Simulation summary

PET-OMAD-S (machine-learned potential) predicts that hafnia [P4_2/nmc] has an energy per atom referenced to the P21/c structure of 44.21 meV per atom.

r2SCAN+D4 gives NaSb [P6_3/mmc] (B4-type starting model) (remark: doubtful: it includes the strain energy of another functional's geometry) an energy per atom referenced to the P21/c structure of 729.6 meV per atom.

SevenNet-l3i5 (machine-learned potential) predicts that zirconium dioxide [Pca2_1] has an energy per atom referenced to the P21/c structure of 23.79 meV per atom.

rSCAN predicts that NbNO [I4_1md] (remark: doubtful: it includes the strain energy of another functional's geometry) has an energy per atom referenced to the P21/c structure of 84.29 meV per atom.

PW91 predicts that Sr2CaWO6 [Fm-3m] (remark: doubtful: it includes the strain energy of another functional's geometry) has an energy per atom referenced to the P21/c structure of 72.28 meV per atom.

MACE-MPA-0 (machine-learned potential) gives 1T-zirconium diselenide [P-3m1] (remark: doubtful: it includes the strain energy of another functional's geometry) an energy per atom referenced to the P21/c structure of -126.4 meV per atom.

PBE+D3 gives zinc germanium nitride [P3m1] (remark: doubtful: it includes the strain energy of another functional's geometry) an energy per atom referenced to the P21/c structure of 125.6 meV per atom.

r²SCAN gives trigonal selenium (remark: doubtful: it includes the strain energy of another functional's geometry) an energy per atom referenced to the P21/c structure of -0.38 meV per atom.

PET-OMat-S (machine-learned potential) gives magnesium metasilicate [Pnma] an energy per atom referenced to the P21/c structure of 210.8 meV per atom.

PET-OMat-S (machine-learned potential) predicts that zirconium(IV) sulfide [I4_1/amd] (remark: doubtful: it includes the strain energy of another functional's geometry) has an energy per atom referenced to the P21/c structure of 34.92 meV per atom.